First-principles data

Formula, Symmetry, System, Theory, Remark, Surface energy σ [J/m²]
La6Cu5Sb8, No. 82, (110) facet, PBEsol, -, 1.02
NbZnAlGe, No. 119, (112) facet, PBEsol, -, 1.33
Ta4Fe2Al, No. 191, (0001) facet, r²SCAN, -, 2.69
LaLuSe3, Pnma, (211) surface, r²SCAN+rVV10, -, 0.85
La5InN4, P63/mmc, (10-18) surface, r²SCAN, -, 0.93
AgScHfO4, No. 26, (001) facet, r²SCAN, may be polar, 0.98
tetragonal perovskite PbVO3, -, (101) facet, r²SCAN, may be polar, 0.70
K2Zn3O4, No. 15, (110) facet, r²SCAN, -, 0.49
Li8Ti18N27, No. 162, (0001) facet, r²SCAN, -, 0.59
CuHg2Cd8MoTe8Se4, No. 8, (010) facet, r²SCAN+rVV10, -, 0.31
Lu2MgO4, No. 227, (100) facet, r²SCAN, -, 1.23
Sr2Pb2TeSe3, No. 139, (105) facet, r²SCAN+rVV10, -, 0.54
ferroelectric KDP (monopotassium phosphate), -, (110) facet, r²SCAN, -, 0.29
MgVOsIr, No. 216, (110) facet, r²SCAN, -, 2.61
LaW4B4, P42/n, (210) surface, r²SCAN, -, 2.26
Ta2WC3, No. 62, (102) facet, r²SCAN, -, 2.91